Simulation summary

| Compound | Space group | Case | Method | Result |
|---|---|---|---|---|
| LaThN2I | P21/m | at 3 GPa | r²SCAN | lowest optical phonon at the zone centre (negative if imaginary) 45.13 cm⁻¹ |
| PTeS2 | P1 | - | optB86b-vdW | calculated smallest direct gap 0.895 eV |